{"compound": "Si-terminated IrSi(011) slab with H substituted at one Si site 4.5 Å below the surface", "system": "cell axes b < a < c, H displaced to one side of the vacancy, counting the cost of forming it", "method": "rev-vdW-DF2", "remark": "this method missed its lab check on pure metals; a whole plane shifted sideways, so it may depend on the slab's size", "substitution energy (H taken from gaseous ½ H2, Si returned to solid Si) [eV]": 2.77}
{"compound": "amorphous In-Zn-O with In:Zn = 2:1", "system": "O atom (bonded to 1 In and 2 Zn; 3.46 Å from the defect) at an O vacancy with one H 2.8 Å away (charge -1; as H on metal; the missing O was bonded to 3 In; the metals nearest to the vacant site are In at 1.4 Å, Zn at 2.0 Å, Zn at 2.4 Å, In at 2.5 Å and Zn at 3.2 Å)", "method": "HSE06 on r2SCAN geometries", "remark": "such values missed their lab check; a learned potential made the glass; the structure isn't a minimum in HSE06; it may ionize in a larger cell; metals trap two of the electrons, and in HSE06 such forms are almost never as stable as charge +1", "quadrupole coupling C_Q of ¹⁷O [MHz]": 4.90}
{"compound": "a-GeSe", "system": "reaction Ge-Ge + HF → Ge-F + H-Ge of one molecule with one Ge-Ge bond, at one 2.59 Å bond picked for a low transition state, with the attacked Ge bonded to 2 Se and 1 Ge, and the leaving Ge to 3 Se and 1 Ge at angles of 107°, 116° and 122° to the bond, in the product", "method": "r2SCAN+rVV10", "remark": "a learned potential made the glass", "Bader charge of the attacked Ge [e]": 0.99, "Bader charge of the leaving Ge [e]": 1.06, "Bader charge of the molecule's F [e]": -0.77, "Bader charge of the transferred H [e]": -0.21}
{"compound": "gaseous P(NEt2)2(OH)⁺", "system": "doublet, cation of: bis(diethylamino)(hydroxy)phosphine", "method": "ωB97X-D3(BJ)", "zero-point energy [eV]": 8.116}
{"compound": "single Ir atom adsorbed at the B step edge (triangular microfacet) of Re(0001)", "method": "transition-state theory on PBEsol with r2SCAN+rVV10's prefactor", "remark": "the same calculation in r2SCAN+rVV10 missed its lab check on barriers", "rate per path of hopping along the step's foot (25 °C) [s⁻¹]": 0.012, "rate per path of hopping along the step's foot (100 °C) [s⁻¹]": 7.7, "rate per path of hopping along the step's foot (250 °C) [s⁻¹]": 13000, "rate per path of hopping along the step's foot (400 °C) [s⁻¹]": 770000}
{"compound": "diamond cubic Si", "system": "Au(Si)–Ga(Si) complex, spin magnetic moments of 1 and 0 μB in charge states -1 and -2, respectively", "method": "HSE06", "remark": "such barriers missed their lab check, and real ones can be far lower", "classical capture barrier from the configuration-coordinate curves (electron capture at charge -1) [eV]": 0.02, "Marcus capture barrier (electron capture at charge -1) [eV]": 0.02, "Marcus capture barrier (hole capture at charge -2) [eV]": 1.72}
{"compound": "exit-channel complex of the protolysis NiCl₂(g) + HBr(g) → NiBrCl(g) + HCl(g)", "system": "in the S = 1 spin state", "method": "ωB97X-D3(BJ)", "entropy at 298 K and 1 bar relative to the separated reactants [J/(mol K)]": -104.4, "total Hirshfeld charge on the first reactant's atoms [e]": 0.11, "net spin population on the first reactant's atoms": 1.88}
{"compound": "Cu₂O", "space_group": "Pn-3m", "system": "Va(O)–Hᵢ complex, defect charge of +1", "method": "r2SCAN", "remark": "such values missed their lab check; the H fills the vacancy", "initial-state O 1s binding-energy shift from the perfect crystal (one atom 3.6 Å from the defect's centre) [eV]": 0.54}
{"compound": "the aqueous cleavage of the Y-O bond of YCl2(H2O)-OY(OH)2(H2O) (a cluster model of Y2O3) by HF", "system": "3 further explicit waters, etchant at 1 mol/L, a path on which the metal first binds the new group", "method": "ωB97M-V/C-PCM//B3LYP-D4", "remark": "this method missed its lab check; another path, with a much lower barrier, may be taken instead; the metal has fewer neighbors than in many solids, so may react far more easily than its film; the metal may hold too few waters; ωB97M-V's barriers on metals are below measured ones; forms with a further bridge, which can be much lower, were left out", "Gibbs energy barrier at 25 °C (largest rise from the reactants or any minimum reached first) [kJ/mol]": 60.9, "log10 of the Eyring rate per bond in s⁻¹ (25 °C, 1 mol/L of etchant)": 2.1}
{"compound": "MoC", "space_group": "P-6m2", "system": "Ca on Mo's site", "method": "r2SCAN", "remark": "not checked against measurements", "solution energy (against bulk Ca and bulk Mo) [eV]": 5.17}
{"compound": "rutile GeO₂:Sb (P42/mnm) with Sb_Ge on 6.25% of Ge sites, 2.2×10²¹ cm⁻³", "system": "regularly spaced neutral dopants, constrained to the pristine r2SCAN cell, no SO coupling", "method": "HSE06 on r2SCAN geometries", "remark": "this method missed its lab check", "Fermi level above the valence band edge [eV]": 5.013, "rise of the absorption edge [eV]": 1.596, "optical effective mass of the electrons [m_e]": 0.517, "unscreened plasma energy [eV]": 2.44}
{"compound": "individual Si atom on the (0001) surface of Mg", "method": "transition-state theory on PBEsol with r2SCAN+rVV10's prefactor", "remark": "the same calculation in r2SCAN+rVV10 missed its lab check on barriers; only a scale, as the barrier is under 3 kT", "rate per path of hopping in the easiest direction (400 °C) [s⁻¹]": 3.7e+11}
{"compound": "the reaction CH3CH(CH3)CH(CH3)CH3* → CH3CH(CH3)C(CH3)CH3* + H* on Al/Ru-terminated RuAl(110)", "method": "harmonic transition-state theory on optB88-vdW//rev-vdW-DF2", "remark": "the same calculation in rev-vdW-DF2 missed its lab check on barriers", "log10 of the forward rate constant in s⁻¹ (200 °C)": 2.5, "log10 of the forward rate constant in s⁻¹ (300 °C)": 4.3, "log10 of the forward rate constant in s⁻¹ (400 °C)": 5.5, "log10 of the backward rate constant in s⁻¹ (300 °C, per site at unit coverages)": 7.5, "log10 of the reaction probability per collision from the gas (300 °C)": -4.7}
{"compound": "substitutional fluorine impurity (F_O) in low-density (5.24 g cm⁻³) amorphous InGaZnO₄", "system": "oxygen position formerly bound to gallium (1.91 Å), zinc (1.95 Å) and indium (2.17 Å)", "method": "r2SCAN", "remark": "a learned potential made the glass; not checked against measurements; one site in one model", "Fermi level, counted upwards from the conduction band minimum, at which the ion takes two electrons and parts into a neutral O vacancy and a distant ion (charge +1) [eV]": 0.48}
{"compound": "Cd–S oxidation by Br₂(aq) in CdS modeled as the Cd(OH)(H₂O)₂-SH cluster", "system": "1 M etchant, +3 explicit H2O, multi-step oxidation", "method": "ωB97M-V/C-PCM//B3LYP-D4", "remark": "this method missed its lab check; no saddle was found, so a constrained structure stands in for it; includes the metal's uptake of water; the metal may hold too few waters", "Gibbs energy of the first transition state relative to the separated reactants (S-Br forms, 25 °C) [kJ/mol]": -6.7}
{"compound": "α-GaN", "system": "Li(Ga)–P(N) complex, charge -1, spin 1/2, about C3v symmetry, nucleus: Ga with 3 N at 1.93 to 1.95 Å and 1 P at 2.24 Å, 2.24 Å from the atom with the most spin, mean of 3 alike", "method": "DD-PBE0 on HSE06 geometries", "quadrupole coupling eQVzz/h of ⁶⁹Ga [MHz]": -6.95, "net spin on the atom (in its Voronoi cell) [electrons]": 0.017}
{"compound": "one Ar atom on free-standing monolayer 1H-MoS2 with two S vacancies, one in each face and as close as they can be", "system": "in its physisorption well", "method": "r2SCAN+rVV10", "net spin moment [μB]": 0.00}
{"compound": "amorphous Ga-Zn-O with Ga:Zn = 1:1", "system": "Ga atom (bonded to 4 O; 3.55 Å from the defect) at interstitial H (charge -1; as H on metal; nearest metals Zn at 1.7 Å, Zn at 1.7 Å, Ga at 3.1 Å, Ga at 3.2 Å and Ga at 3.4 Å)", "method": "r2SCAN", "remark": "such values missed their lab check; a learned potential made the glass; usually not the lowest form at this charge; the sign means little, as η is near 1", "quadrupole coupling C_Q of ⁷¹Ga [MHz]": -14.1, "field-gradient asymmetry η": 0.90}
{"compound": "4H-SiC", "space_group": "P6₃mc", "system": "point defect Rh(Si), 4H polytype, charge -1, spin 1, on the hexagonal site of Si, about Cs symmetry, nucleus: Si with 4 C at 1.84 to 1.90 Å, 3.1 Å from the atom with the most spin, mean of 2 alike", "method": "HSE06", "remark": "the ground state is unsure; the isotropic part lacks core polarization", "isotropic ²⁹Si hyperfine coupling a [MHz]": -11.1, "axial ²⁹Si hyperfine coupling b (A∥ = a + 2b) [MHz]": -0.59}
{"compound": "carbon substituted for silicon at the coincidence interface joining the silicon-terminated (111) faces of NiSi₂ and 3C-SiC", "system": "solute replacing the most open Si atom, one per 1.13 nm², 9:13 surface-cell coincidence, 13.9° rotation, strain on SiC 2.9% and 2.9%", "method": "r2SCAN", "remark": "not checked against measurements; an idealized interface, with no sites tried inside the SiC", "segregation energy from its most stable form, off the lattice sites beside an empty Si site, in bulk NiSi2 (negative if bound) [eV]": -0.85}
{"compound": "reactant complex (RC) of the protolysis RuF₅(g) + H₂O₂(g) → Ru(OOH)F₄(g) + HF(g)", "system": "2S + 1 = 4", "method": "PBE0-D3(BJ)//ωB97X-D3(BJ)", "remark": "not checked against measurements", "enthalpy at 298 K relative to the separated reactants [kJ/mol]": -57.8}
{"compound": "amorphous Ga-Zn-O with Ga:Zn = 1:5", "system": "Zn atom (bonded to 4 O at 1.92 to 2.05 Å), quenched sample no. 3, free of defects", "method": "HSE06 on r2SCAN geometries", "remark": "such values missed their lab check; a learned potential made the glass", "quadrupole coupling C_Q of ⁶⁷Zn [MHz]": -19.8}
{"compound": "amorphous HfO₂ with 6.7 OH per nm², then with OH replaced by F at 6.7 per nm²", "system": "recoil ejection of HfF from the surface, kick along the outward surface normal applied to HfF as a unit, bridging ligands included, 4 Hf-O, 2 Hf-F and 1 F-Hf surface bonds, Hf 3.49 Å beneath the topmost atom, 1.19 nm² supercell, T = 0 K", "method": "r2SCAN+rVV10 on r2SCAN geometries", "remark": "not checked against measurements; a learned potential made the glass", "frozen-atom removal energy (to take neutral HfF far away with every atom frozen) [eV]": 22.13}
{"compound": "iron on the nitrogen site in freestanding monolayer h-BN", "method": "r2SCAN+rVV10", "remark": "depends on the cell's size; a lower bound, as the guest's own compounds aren't counted; not checked against measurements", "formation energy when neutral (B-rich, with Fe from bcc Fe) [eV]": 6.35, "formation energy when neutral (N-rich, with Fe from bcc Fe) [eV]": 9.04}
{"compound": "HfN", "space_group": "Fm-3m", "system": "free-standing 0.45 nm thick (100) film, 2 atomic layers", "method": "PBEsol on rescaled r2SCAN geometries", "remark": "this method missed its lab check on elements' work functions", "work function [eV]": 2.88}
{"compound": "Si-terminated TaSi₂(10-12) slab with Zr substituted at one Si site 4.2 Å below the surface", "method": "RPBE on rescaled rev-vdW-DF2 geometries", "remark": "the same calculation in rev-vdW-DF2 missed its lab check on pure metals", "substitution energy (Zr taken from solid Zr, Si returned to solid Si) [eV]": 1.77}
{"compound": "P_In near the interface of Al₂O₃ on InP(001) with In termination", "system": "IF 1, upper cation-terminated (001) InP face against Al₂O₃, depth 3.0 Å in InP, NN: 4 P", "method": "HSE06", "remark": "one site in one model; this method missed its lab check", "isotropic P-31 hyperfine coupling of the atom with the most spin (charge state +1) [MHz]": 841.6}
{"compound": "α-cristobalite SiO2(101) with 4.9 single silanols per nm²", "system": "reaction O-SiH(NMe2)2* + NH3 → O-Si(NH2)(NMe2)2* + H2 (co-reactant's ligand exchange; following O-H* + SiH(NMe2)3 → O-SiH(NMe2)2* + HNMe2; the grafted Si is bonded to one O of the surface), 1.63 nm² cell", "method": "HSE06-D3(BJ)//r2SCAN+rVV10 with a CCSD(T) cluster correction", "remark": "not checked against measurements", "adsorption energy before reaction (negative if bound) [eV]": -0.64, "reaction energy (from the separated reactants to the separated products) [eV]": -0.57, "reaction energy (from the separated reactants to the adsorbed products, before desorption) [eV]": -0.16}
{"compound": "β-Ga₂O₃", "system": "Ti(Ga)–Zn(Ga) complex, charge +1, spin 1/2, on the Ga site with 4 O at a mean 1.84 Å and the Ga site with 6 O at a mean 2.00 Å, about C1 symmetry, nucleus: Ga with 4 O at 1.82 to 1.87 Å, 3.24 Å from the atom with the most spin", "method": "HSE06", "remark": "the isotropic part lacks core polarization", "principal ⁶⁹Ga hyperfine value (smallest in size) [MHz]": -24.0, "principal ⁶⁹Ga hyperfine value (middle in size) [MHz]": -25.5, "principal ⁶⁹Ga hyperfine value (largest in size) [MHz]": -25.9}
{"compound": "Cu", "space_group": "Fm-3m", "system": "adsorbed atomic I on the (111) surface, unreconstructed, with the B step (close-packed, with a triangular microfacet), on the vicinal (332) surface with terraces 11.7 Å wide, one I per 7.6 Å of step, with I at the step, in an hcp hollow, bonded to 1 Cu of the step's edge and 2 Cu of the terrace", "method": "PBEsol", "height above the unrelaxed step edge [Å]": 2.13, "offset from the unrelaxed step edge towards the lower terrace [Å]": -1.26, "shortest I-Cu distance [Å]": 2.57}
{"compound": "adsorbate-free Al(111)", "system": "band of the C-C stretch of CH bonded to two C (mixed with the bend of CH bonded to two C; the 3rd highest in wavenumber of 4 such; one mode per cell) at the reacting site after the step RuCp2 → Ru(C5H5)* + C5H5*, 1.1 nm² per periodic cell", "method": "r2SCAN+rVV10", "remark": "such values missed their lab check in r2SCAN+rVV10; the product may have lower forms", "harmonic wavenumber [cm-1]": 1131, "harmonic wavenumber with D in place of H [cm-1]": 1068}
{"compound": "amorphous In-Ga-O with In:Ga = 2:1", "system": "In atom (bonded to 5 O; to 6 O without the defect; 2.40 Å from the defect) at an O vacancy (charge 0; the missing O was bonded to 2 In and 1 Ga; nearest metals Ga at 1.7 Å, In at 1.9 Å, In at 2.4 Å, In at 3.0 Å and Ga at 3.1 Å)", "method": "r2SCAN", "remark": "not checked against measurements; a learned potential made the glass; with the core hole its sign may differ", "initial-state In 1s binding-energy shift (relative to its element's mean in the defect-free film) [eV]": 0.21, "initial-state In 1s binding-energy shift (relative to the same atom without the defect) [eV]": 0.29}